transition-state theory on rev-vdW-DF2//r²SCAN+rVV10 gives the reaction butanal → C4H8O* (in which the surface's O-Si bond parts) on amorphous SiO2 with 4.1×10¹⁴ OH/cm² (1.45 nm² cell, gas at 10 Pa) (remark: this method missed its lab check on sticking probabilities; one patch of a glass that a learned potential made; the slab has a lower form; with estimated vibrations) a log10(net TOF / s⁻¹) at 150 °C, without competing reactions of -11.8, a log10(net TOF / s⁻¹) at 250 °C, without competing reactions of -9.8, a log10(net TOF / s⁻¹) at 350 °C, without competing reactions of -8.5 and a log10(net TOF / s⁻¹) at 450 °C, without competing reactions of -7.6. transition-state theory on ωB97M-V//r²SCAN+rVV10 predicts that the reaction O-H* + HfCp(OMe)3 → O-Hf(OMe)3* + CpH (HfCp(OMe)3 = (cyclopentadienyl)trimethoxohafnium) on amorphous HfO2 with 6.7×10¹⁴ OH/cm² (1.19 nm² cell, gas at 10 Pa) (remark: r2SCAN+rVV10 missed its lab check on sticking probabilities; one patch of a glass that a learned potential made; with estimated vibrations) has a log10(net TOF / s⁻¹) at 150 °C, without competing reactions of -3.3, a log10(net TOF / s⁻¹) at 250 °C, without competing reactions of 0.0, a log10(net TOF / s⁻¹) at 350 °C, without competing reactions of 2.2 and a log10(net TOF / s⁻¹) at 450 °C, without competing reactions of 3.1. transition-state theory on HSE06-D3(BJ)//r²SCAN+rVV10 predicts that the reaction [C4H9O3P]H* + MoCl5 → [C4H9O3P]MoCl4* + HCl at a full inhibitor layer of butylphosphonic acid (bound by BuPO3H2 + OH* → PC4H10O3* + H2O; 5.4 per nm²), less one molecule per cell, on amorphous Al2O3 with 7.2×10¹⁴ OH/cm² (1.11 nm² cell, gas at 10 Pa) (remark: not checked against measurements; a chelated product may be lower; from a constrained structure, not a true saddle; one patch of a glass that a learned potential made; the reference layer relaxed to a lower form; the slab has a lower form; the true top may be higher; with estimated vibrations) has a log10(net TOF / s⁻¹) at 250 °C, without competing reactions of 3.4, a log10(net TOF / s⁻¹) at 400 °C, without competing reactions of 2.2 and a log10(net TOF / s⁻¹) at 550 °C, without competing reactions of 1.3. transition-state theory on r²SCAN+rVV10 predicts that the reaction N-H* + HfCl4 → N-HfCl3* + HCl at a full inhibitor layer of butylamine (bound by BuNH2 → C4H11N*; 1.7 per nm²) on amorphous Si3N4 with 4.3 NH2 and 4.3 NH per nm² (1.16 nm² cell, gas at 10 Pa) (remark: not checked against measurements; its edge-sharing tetrahedra may be unusually reactive; no saddle was found; one patch of a glass that a learned potential made; the products lie above the transition state; the slab has a lower form; with estimated vibrations) has a log10(net TOF / s⁻¹) at 150 °C, without competing reactions of 3.4, a log10(net TOF / s⁻¹) at 250 °C, without competing reactions of 4.1 and a log10(net TOF / s⁻¹) at 350 °C, without competing reactions of 4.1. transition-state theory on rev-vdW-DF2//r²SCAN+rVV10 predicts that the reaction Mo(cht)(CO)3 → C10H7MoO3* + H* (by C-H scission; Mo(cht)(CO)3 = tricarbonyl(cycloheptatriene)molybdenum) at a full inhibitor layer of acetylacetone (enol) (bound by Hacac → C5H7O2* + ½ H2; 2.7 per nm²), less one molecule per cell, on clean W(110) (1.48 nm² cell, gas at 10 Pa) (remark: not checked against measurements; assumes that the H is carried off; with estimated vibrations) has a log10(net TOF / s⁻¹) at 150 °C, without competing reactions of 4.2, a log10(net TOF / s⁻¹) at 250 °C, without competing reactions of 4.1 and a log10(net TOF / s⁻¹) at 350 °C, without competing reactions of 4.1. transition-state theory on rev-vdW-DF2//r²SCAN+rVV10 gives the reaction [C4H10O3P]* + Ru(tmm)(CO)3 → [C4H10O3P]Ru(tmm)(CO)2* + CO (Ru(tmm)(CO)3 = tricarbonyl(trimethylenemethane)ruthenium) at a full inhibitor layer of butylphosphonic acid (bound by BuPO3H2 → PC4H10O3* + ½ H2; 5.6 per nm²), less one molecule per cell, on pristine TiN(100) (1.78 nm² cell, gas at 10 Pa) (remark: not checked against measurements; from a constrained structure, not a true saddle; the final products' energy is unknown; with estimated vibrations) a log10(net TOF / s⁻¹) at 150 °C, without competing reactions of -48.4, a log10(net TOF / s⁻¹) at 250 °C, without competing reactions of -39.6 and a log10(net TOF / s⁻¹) at 350 °C, without competing reactions of -33.6. transition-state theory on r²SCAN+rVV10 predicts that the reaction [C4H6O2]H* + RuO4 → [C4H6O2]ORuO2(OH)* at a full inhibitor layer of butanoic acid (bound by nPrCOOH → C4H7O2* + ½ H2; 6.1 per nm²) on bare Cu(111) (1.48 nm² cell, gas at 10 Pa) (remark: not checked against measurements; an unconfirmed saddle; the adsorbed precursor is ionized, so this holds only at about one per cell; with estimated vibrations) has a log10(net TOF / s⁻¹) at 150 °C, without competing reactions of -6.7, a log10(net TOF / s⁻¹) at 250 °C, without competing reactions of -5.4 and a log10(net TOF / s⁻¹) at 350 °C, without competing reactions of -4.5. transition-state theory on r²SCAN+rVV10 predicts that the reaction RuO4 → RuO3* + O* at a full inhibitor layer of 1,3-dimethylimidazol-2-ylidene (bound by IMe → C5H7N2* + ½ H2; 3.8 per nm²) on clean Ru(0001) (1.57 nm² cell, gas at 10 Pa) (remark: not checked against measurements; from a constrained structure, not a true saddle; the adsorbed precursor is ionized, so this holds only at about one per cell; the inhibitors move aside, over an unknown barrier; the top may be a constrained point on the way into the layer; with estimated vibrations) has a log10(net TOF / s⁻¹) at 150 °C, without competing reactions of 4.3, a log10(net TOF / s⁻¹) at 250 °C, without competing reactions of 4.3 and a log10(net TOF / s⁻¹) at 350 °C, without competing reactions of 4.2.